Calculated properties

compound  system  theory  remark  result
reaction Si3H8* → SiH3SiH2* + SiH3* on Si-terminated tetragonal MoSi2(112) precovered with 5.6 I per nm²  1.24 nm² of surface per periodic cell  harmonic transition-state theory on RPBE//rev-vdW-DF2  the surface itself rearranges; the layer rearranges into a higher form than its reference, and a lower one may exist; the barrier may be far too high, as the path may not begin at the reactant's lowest pose; the search may have missed a lower arrangement of the layer; only an estimate, as no saddle converged  lg(k_rev/s⁻¹) at 300 °C, site-normalised, unit coverages -9.3
SiH2I2(a) → SiHI2(a) + H(a) on Si-terminated NiSi2(111) predosed to a coverage of 15.6 Ni atoms/nm²  1.15 nm² of surface per periodic cell  harmonic transition-state theory on rev-vdW-DF2  this method missed its lab check on clean surfaces' barriers  lg(k_rev/s⁻¹) at 300 °C, site-normalised, unit coverages 13.1; log10 γ at 300 °C, γ = reaction probability per gas-surface collision 0.0
SiH3OC(CF3)(CHC(CF3)(O))_ad → hfac_ad + SiH3_ad at the iridium (111) surface  hfac: hexafluoroacetylacetonate  harmonic transition-state theory on RPBE//rev-vdW-DF2  the path may rise further; it probably has a faster way to split; only an estimate, as no saddle converged; further bonds break past the saddle  lg(k_rev/s⁻¹) at 300 °C, site-normalised, unit coverages 9.9; log10 γ at 300 °C, γ = reaction probability per gas-surface collision -10.7
reaction CH* → C* + H* on Al/Cu-terminated θ-CuAl2(101)  -  harmonic transition-state theory on RPBE//rev-vdW-DF2  the surface itself rearranges  lg(k_rev/s⁻¹) at 300 °C, site-normalised, unit coverages 3.8